Task: estimate the r2SCAN+rVV10 result for rhombohedral Cs2KAu3Sb2 (R-3m).
Answer: calculated density 6.77 g/cm3, formation energy with respect to competing phases 61 meV per atom and E_coh 2.93 eV/atom